Computed values

| Compound | System | Functional | Remark | Site-averaged initial-state O 1s CLBE shift relative to the same sites without the defect [eV] |
|---|---|---|---|---|
| non-crystalline In–Ga–Zn oxide with [In]:[Ga]:[Zn] = 1:3:6 | 15 O atoms (those within 4 Å of the defect) at an O vacancy holding one H (charge -1; as H on metal; the missing O was bonded to 1 In, 1 Ga and 2 Zn; nearest metals Zn at 1.5 Å, Ga at 1.7 Å, Zn at 2.0 Å, In at 2.6 Å and Ga at 3.5 Å) | r2SCAN | not checked against measurements; a learned potential made the glass; metals trap two of the electrons, and in HSE06 such forms are almost never as stable as charge +1; without the cell's charged background, about 0.2 eV higher per unit of positive charge | -0.15 |
| amorphous In-Zn-O with In:Zn = 2:1 | 11 non-hydroxyl O atoms (those within 4 Å of the defect) at interstitial H (charge -1; as a hydroxyl; nearest metals Zn at 2.5 Å, In at 2.5 Å, Zn at 2.5 Å, In at 2.9 Å and Zn at 3.1 Å) | r2SCAN | not checked against measurements; a learned potential made the glass; it may ionize in a larger cell; metals trap two of the electrons, and in HSE06 such forms are almost never as stable as charge +1; without the cell's charged background, about 0.2 eV higher per unit of positive charge | 0.23 |
| amorphous In-Zn-O with In:Zn = 5:1 | 16 O atoms (those within 4 Å of the defect) at an O vacancy with one H 2.1 Å away (charge -1; as H on metal; the missing O was bonded to 3 In; the metals nearest to the vacant site are In at 1.7 Å, In at 1.8 Å, In at 2.2 Å, In at 3.6 Å and In at 3.9 Å) | r2SCAN | not checked against measurements; a learned potential made the glass; the structure isn't a minimum in HSE06; metals trap two of the electrons, and in HSE06 such forms are almost never as stable as charge +1; without the cell's charged background, about 0.2 eV higher per unit of positive charge | 0.00 |
| non-crystalline In–Ga–Zn oxide with [In]:[Ga]:[Zn] = 3:1:1 | 10 non-hydroxyl O atoms (those within 4 Å of the defect) at interstitial H (charge -1; as a hydroxyl; nearest metals Ga at 2.5 Å, In at 2.6 Å, In at 2.7 Å, Zn at 2.8 Å and In at 2.8 Å) | r2SCAN | not checked against measurements; a learned potential made the glass; it may ionize in a larger cell; metals trap two of the electrons, and in HSE06 such forms are almost never as stable as charge +1; without the cell's charged background, about 0.2 eV higher per unit of positive charge | -0.10 |